At the r2SCAN level, BaTe2O6 [Cmcm] shows a formation energy of -1.7 eV/atom.